[DFT-LDA] titanium hafnium oxide TiHfO4 in Cmmm, no. 65: volume = 11 Å³ per atom
[DFT (PBEsol)] Hf4ZnSn in C2/m, -1.5% biaxial strain in the (001) plane: calculated band gap = 0.0 eV
[DFT (PBE)] NiCsP3O9 in R3, no. 146 (remark: doubtful): mean electron mass = 4.10 electron masses
[PBE+D3(BJ)] β-PbO in Pbcm: hole mass (harmonic mean over directions) = 2.092 m_e
[SevenNet-l3i5+D3(BJ) (machine-learned potential)] ScZnInO4 in R3m, -2.4% uniaxial strain along [11-20]: energy relative to the unstrained cell = 3.162 meV/atom, uniaxial stress, positive in tension = -3.309 GPa
[r2SCAN meta-GGA] lithium manganese gallium oxide Li2Mn3GaO8 in R-3m, no. 166, [11-20], [0001] shear strain component = +1.5%: net moment = 0.6 μB per atom
[vdW-DF] MnPS3 in C2/m, no. 12, -0.5% equibiaxial strain in (001): net moment = 0.0 μB per atom
[r2SCAN meta-GGA] niobium tungsten selenide NbWSe4 in P-6m2, no. 187, -1.2% equibiaxial strain in (0001): density of states within about 0.2 eV of the Fermi level = 0.432 states/eV per atom